## LuRuIn$_5$ (P4/mmm, No. 123)
WC results
formation energy from the elements: -0.2 eV/atom

## ZnHg$_5$Se$_4$Te$_2$ (P3m1, No. 156)
DFT-PBEsol results
average volume per atom: 30 Å³/atom

## MnInSn (I4mm, No. 107)
DFT-HSE06 results
net spin moment: 1.4 μ_B/atom

## Sr$_2$WO$_5$ (C2/c, No. 15)
DFT-PBEsol results
average volume per atom: 14 Å³/atom

## MgZn$_2$Se$_3$ (P3m1, No. 156)
PET-MAD-S 1.6 (machine-learned potential) results
formation energy from the elements: -1.1 eV/atom

## Sn$_2$ZnN (C2/m, No. 12)
DFT (LDA) results
average volume per atom: 17 Å³/atom

## TaZnAg (P4/nmm, No. 129)
DFT-HSE06 results
computed energy band gap: 0.0 eV

## InGa$_2$P$_2$Sb (Cm, No. 8)
MACE-MPA-0 (machine-learned potential) results
bulk elastic modulus: 56 GPa

## Mg8SeSTe6 (Pm)
TPSS results
electron effective mass m*: 0.20 m_e

## SrNi (P6$_3$/mmc, No. 194), with the lattice vectors of BaNi
DFT (LDA) results
net spin moment: 0.0 μ_B/atom

## IrPt (P4/nmm)
PET-OMat-S (machine-learned potential) results
formation energy from the elements: 0.0 eV/atom

## MgBeZn$_2$O$_4$ (I$\bar{4}$2m, No. 121)
MS0 results
electron effective mass m*: 0.31 m_e

## ordered SnS$_{1.5}$Se$_{0.5}$ (Imm2, No. 44)
SCAN results
remark: doubtful: it includes the strain energy of another functional's geometry
formation energy from the elements: -0.4 eV/atom

## LaRhGe$_3$ (I4mm, No. 107)
DFT-r2SCAN results
formation energy from the elements: -0.8 eV/atom

## TiIrRhIn (I$\bar{4}$m2, No. 119)
DFT-HSE06 results
average volume per atom: 15 Å³/atom

## W$_2$VC$_2$Si (Amm2, No. 38)
r2SCAN+SOC results
remark: doubtful: it includes the strain energy of another functional's geometry
formation energy from the elements: -0.1 eV/atom

## ZrOHI (R-3m)
HSE06+D3(BJ) results
bulk elastic modulus: 64 GPa

## MnIr$_2$ (Cmmm, No. 65), +3.6% strain along the [010] axis, no transverse cell relaxation
BEEF-vdW results
DOS within ~0.2 eV of E$_F$: 1.045 states/eV per atom
spin polarisation of the electronic states near the Fermi level: 55.10 %
largest on-site spin moment: 3.047 μ_B
E$_{strained}$ − E$_{unstrained}$: 19.63 meV/atom
uniaxial stress (tension positive): 12.10 GPa

## CoVO$_3$ (Cmcm, No. 63)
HISS results
computed energy band gap: 4.8 eV

## Lu$_5$C (R$\bar{3}$m, No. 166), with the lattice vectors of Sc$_5$C
DFT-r2SCAN results
remark: without LO-TO splitting
ω$_{max}$(Γ): 488 1/cm

## AgCuPS$_4$ (I$\bar{4}$, No. 82)
DFT-PBEsol results
DOS within ~0.2 eV of E$_F$: 0.661 states/eV per atom
G$_{Hill}$: 12.46 GPa
modulus of elasticity (Hill average): 34.10 GPa
elastic stiffness constant C$_{11}$: 57.07 GPa
elastic stiffness constant C$_{12}$: 34.53 GPa
elastic stiffness constant C$_{13}$: 38.25 GPa

## Mg6ZnAl (Amm2)
DFT-HSE06 results
DOS within ~0.2 eV of E$_F$: 0.298 states/eV per atom

## AgLa (Pm$\bar{3}$m, No. 221)
DFT-PBEsol results
remark: without LO-TO splitting
ω$_{max}$(Γ): 103 1/cm

## anti-CdCl2-type Y$_2$C, under biaxial strain of -1.6% in the (0001) plane
DFT-r2SCAN results
min. optical phonon freq. at Γ (imag. as negative): 132.7 1/cm